First-principles data

At the PBEsol level, trigonal LuYO3 in No. 156 (under uniaxial strain of +1% in the [11-20] direction, other dimensions fixed) shows a mean distance to the nearest neighbour of 2.235 Å and a shortest distance from Lu to its first shell of neighbours of 2.151 Å.
According to PBEsol, Ti3C2 MXene in P63/mmc (at 4 GPa) has a volume of 11.7 Å³ per atom.
At the PBE level, BaZrTe3 in P63/mmc shows a density of 5.784 g/cm³, a mean distance to the nearest neighbour of 3.109 Å, a lattice constant a of 7.808 Å, a lattice constant c of 6.649 Å and a mean distance from the Te site to its 2 nearest neighbours of 2.910 Å.
At the r2SCAN level, trigonal ordered Ga0.5Al0.5P in No. 156 (under uniaxial strain of +1.6% in the [0001] direction, other dimensions fixed) shows a mean electron effective mass of 0.28 electron masses.